Calculated properties

| crystal | method | remark | thermochemical threshold energy at 0 K [eV] |
|---|---|---|---|
| gas-phase dissociative ionization e⁻ + AlH(SiMe3) → Al(SiMe3)⁺ + H + 2 e⁻ | ωB97M-V//ωB97X-D3(BJ) | not checked against measurements | 8.69 |